With r²SCAN, we obtain for SrSc2S4 in Pnma, No. 62 (calculated at 300 K) a lattice thermal conductivity (a) of 2.8 W/(m K), a lattice thermal conductivity (b) of 5.9 W/(m K) and a lattice thermal conductivity (c) of 2.7 W/(m K).